Computed values

Q: What does DFT-r2SCAN give for a neutral Ni vacancy (site 3 of 5) in WNi14Ga (P4/mmm) (32-atom cell)?
A: The D(E) averaged from about 0.4 eV below to about 0.4 eV above EF is 0.973 states/eV per atom, the spin polarization around the Fermi energy is -57.38 %, the total spin magnetic moment of the cell is 11.79 Bohr magnetons and the largest local magnetic moment (spin contribution) is 1.000 Bohr magnetons.

Q: What does DFT-PBEsol give for a calcium substitutional on strontium (Ca(Sr)) in Sr3Ni4Cu4 (I-42m) (1 out of 9)?
A: The substitution energy is -0.14 eV.